According to r2SCAN+rVV10, the etch step (*Si)3SiH + HCl(g) → (*Si)2SiHCl + *SiH (HCl breaking the Si-Si back bond) on H-terminated Si(111) with one H per top-layer Si atom (1.15 nm² surface cell) (remark: not checked against measurements) has a pre-reaction adsorption energy, negative for a bound state of -0.12 eV and a reaction energy referenced to the separated reactants of 0.00 eV.
According to HSE06-D3(BJ)//r2SCAN+rVV10 with a ωB97M-V cluster correction, the etch step (*O)3Si(SH) + HCl(g) → (*O)3SiCl + H2S(g) (HCl replacing SH) on (101)-oriented α-cristobalite SiO2 with 4.9 single surface silanol groups per square nanometer (1.63 nm² surface cell) (remark: not checked against measurements) has a pre-reaction adsorption energy (negative = favorable) of -0.29 eV, a ΣE(isolated products) − ΣE(isolated reactants) of -0.27 eV, a ΔE (separated reactants → adsorbed products) of -0.73 eV and an energy required to desorb the volatile reaction product of 0.46 eV.
According to HSE06-D3(BJ)//r2SCAN+rVV10, the reaction Ge2H6(g) → GeH3* + GeH3* (dissociative adsorption) at the two atoms of one dimer (bare Ge and bare Ge) on pseudomorphic Si0.5Ge0.5(001)-2×1 on the Si lattice (−2.0% strain), with co-adsorbed H on sites surrounding the reaction site (2.36 nm² surface cell) (remark: not checked against measurements; one random arrangement of the alloy) has an adsorption energy prior to reaction, negative for binding of -0.70 eV and an E(product, best site found) − E(separated reactants) of -2.36 eV.